{"formula": "In0.5Ga0.5As(110)–Al2O3 interface structure", "case": "As atom (bonded to 1 F at 1.89 Å, 1 Ga at 2.41 Å and 1 In at 2.65 Å; bonded to the added F; 0.7 Å into the In0.5Ga0.5As from the interface) at an As dangling bond (backed by two Ga and one In) with added F (charge 0; 0.9 Å into the In0.5Ga0.5As from the interface) in a stack", "xc": "HSE06", "remark": "one small model of the interface; the alloy is an ordered stand-in", "intrinsic-atomic-orbital (IAO) charge of As (ground state) [e]": 0.32}